DFT results

compound, case, method, remark, nuclear quadrupole interaction constant C_Q(¹¹⁵In) [MHz]
amorphous form of InGaZnO₄, "In atom (bonded to 6 O; 3.64 Å from the defect) at an O vacancy holding one H (charge -1; as H on metal; the missing O was bonded to 2 In and 1 Zn; nearest metals In at 1.9 Å, Zn at 2.2 Å, In at 2.2 Å, Ga at 3.3 Å and Ga at 3.6 Å)", LAK on r2SCAN geometries, "such values missed their lab check, which had only other elements; a learned potential made the glass; it may ionize in a larger cell; metals trap two of the electrons, and in HSE06 such forms are almost never as stable as charge +1; includes a lasting rearrangement of the glass", -200